Computed values

Formula, Symmetry, Functional, Result
K2TiI2Cl4, I4/mmm, r²SCAN+rVV10, field gradient Vzz (Cl) 6.56 ×10²¹ V/m²; field gradient's asymmetry (Cl) 0.40; quadrupole coupling size (Cl) 13.0 MHz; highest NQR line (Cl) 6.64 MHz
Ta2CuZn, P4mm, r2SCAN, field gradient Vzz (Cu) -1.07 ×10²¹ V/m²; field gradient's asymmetry (Cu) 0.00; quadrupole coupling size (Cu) 5.68 MHz; highest NQR line (Cu) 2.84 MHz; field gradient Vzz (Zn) -2.01 ×10²¹ V/m²; field gradient's asymmetry (Zn) 0.00
MgZnGe, P4/nmm, r2SCAN, field gradient Vzz (Mg) -0.44 ×10²¹ V/m²; field gradient's asymmetry (Mg) 0.00; quadrupole coupling size (Mg) 2.11 MHz; highest NQR line (Mg) 0.634 MHz; field gradient Vzz (Zn) -1.29 ×10²¹ V/m²; field gradient's asymmetry (Zn) 0.00
Ba2Ag4Au3In, P-4m2, r2SCAN, field gradient Vzz (Ba) 3.17 ×10²¹ V/m²; field gradient's asymmetry (Ba) 0.84; quadrupole coupling size (Ba) 18.1 MHz; highest NQR line (Ba) 10.0 MHz; field gradient Vzz (In) -11.7 ×10²¹ V/m²; field gradient's asymmetry (In) 0.00
LaRuAl4Si2, P4/mmm, r2SCAN, field gradient Vzz (La) 6.33 ×10²¹ V/m²; field gradient's asymmetry (La) 0.00; quadrupole coupling size (La) 31.6 MHz; highest NQR line (La) 6.76 MHz; field gradient Vzz (Ru) -1.55 ×10²¹ V/m²; field gradient's asymmetry (Ru) 0.00
Ru2VGa, P4/mmm, r2SCAN, field gradient Vzz (Ru) -3.70 ×10²¹ V/m²; field gradient's asymmetry (Ru) 0.00; quadrupole coupling size (Ru) 41.2 MHz; highest NQR line (Ru) 12.3 MHz; field gradient Vzz (V) 2.00 ×10²¹ V/m²; field gradient's asymmetry (V) 0.00
Sc6Co5Cu, Immm, r2SCAN, field gradient Vzz (Cu) 0.20 ×10²¹ V/m²; field gradient's asymmetry (Cu) 0.53; quadrupole coupling size (Cu) 1.06 MHz; highest NQR line (Cu) 0.557 MHz
C5H4IN2O2Rh, P2_1/c, r²SCAN+rVV10, field gradient Vzz (Rh) 2.70 ×10²¹ V/m²; field gradient's asymmetry (Rh) 0.77; field gradient Vzz (I) 45.3 ×10²¹ V/m²; field gradient's asymmetry (I) 0.10; quadrupole coupling size (I) 754 MHz; highest NQR line (I) 226 MHz
Sr2Cu4AuAs3, P-4m2, r2SCAN, field gradient Vzz (Sr) 1.11 ×10²¹ V/m²; field gradient's asymmetry (Sr) 0.03; quadrupole coupling size (Sr) 8.18 MHz; highest NQR line (Sr) 1.36 MHz
Ni3Ga4, Ia-3d, r2SCAN, field gradient Vzz (Ni) -1.43 ×10²¹ V/m²; field gradient's asymmetry (Ni) 0.25; quadrupole coupling size (Ni) 5.59 MHz; highest NQR line (Ni) 2.82 MHz
ordered LaPd2Ge0.5Si1.5, P-4m2, r2SCAN, field gradient Vzz (La) 4.10 ×10²¹ V/m²; field gradient's asymmetry (La) 0.20; quadrupole coupling size (La) 20.4 MHz; highest NQR line (La) 4.36 MHz; field gradient Vzz (Ge) -10.9 ×10²¹ V/m²; field gradient's asymmetry (Ge) 0.00
CrMnPd14, P4/mmm, r2SCAN, field gradient Vzz (Cr) 0.70 ×10²¹ V/m²; field gradient's asymmetry (Cr) 0.00; quadrupole coupling size (Cr) 2.53 MHz; highest NQR line (Cr) 1.26 MHz; field gradient Vzz (Mn) -0.27 ×10²¹ V/m²; field gradient's asymmetry (Mn) 0.00
SrTbAuTe3, Cmcm, r²SCAN+rVV10, field gradient Vzz (Sr) -1.97 ×10²¹ V/m²; field gradient's asymmetry (Sr) 0.04; quadrupole coupling size (Sr) 14.5 MHz; highest NQR line (Sr) 2.42 MHz
PtCuAg, P3m1, r2SCAN, field gradient Vzz (Cu) -2.11 ×10²¹ V/m²; field gradient's asymmetry (Cu) 0.00; quadrupole coupling size (Cu) 11.2 MHz; highest NQR line (Cu) 5.60 MHz; field gradient Vzz (Ag) -2.43 ×10²¹ V/m²; field gradient's asymmetry (Ag) 0.00
La6Mg23P, Fm-3m, r2SCAN, field gradient Vzz (La) -0.18 ×10²¹ V/m²; field gradient's asymmetry (La) 0.00; quadrupole coupling size (La) 0.884 MHz; highest NQR line (La) 0.189 MHz; field gradient Vzz (P) 0.00 ×10²¹ V/m²
Sn3TeSe6, P2_1/m, r²SCAN+rVV10, field gradient Vzz (Te) -8.28 ×10²¹ V/m²; field gradient's asymmetry (Te) 0.41